Calculated properties

CoPtFe2 intermetallic [Pmmm] / EAM (force field) (remark: without LO-TO splitting) / top zone-centre optical mode 281 1/cm
Ba2TiSnO6 (barium titanium tin oxide) [Fm-3m], (001) biaxial strain, ε = +1.2% / PBEsol (remark: without LO-TO splitting) / top zone-centre optical mode 734 1/cm
InSbSe3 [Immm] / MACE-MPA-0 (machine-learned potential) (remark: without LO-TO splitting) / top zone-centre optical mode 153 1/cm
GaB2As3 [Imm2], (001) biaxial strain, ε = -0.5% / PBE (remark: without LO-TO splitting) / top zone-centre optical mode 629 1/cm